DFT results

According to DD-PBE0 on HSE06 geometries, the aluminum–silicon complex (AlZr–SiHf) in ordered Hf0.5Zr0.5O2 (space group Pc) (polar orthorhombic phase, Hf and Zr in alternate (001) planes, charge 0, spin 1/2, about C1 symmetry, nucleus: Zr with 7 O at 2.03 to 2.33 Å, 3.58 Å from the atom with the most spin) (remark: a lower, rearranged state exists) has a ⁹¹Zr quadrupole coupling constant CQ of -33.6 MHz and a net spin within the atom's Voronoi cell of -0.001 electrons.